1. PaSnBr6 [C2/m]: r2SCAN+rVV10 E_vac − E_CBM (monolayer) 4.23 eV, monolayer thickness t (top to bottom atomic plane) 3.88 Å, bulk interlayer spacing 5.81 Å, closest interlayer contact distance 3.87 Å
2. rhombohedral Sn3As2Te2S4 [#166]: r2SCAN+rVV10 E_vac − E_CBM (monolayer) 4.08 eV, monolayer thickness t (top to bottom atomic plane) 16.48 Å, layer strain upon isolation from the bulk -0.2 %, bulk interlayer spacing 19.67 Å, closest interlayer contact distance 3.96 Å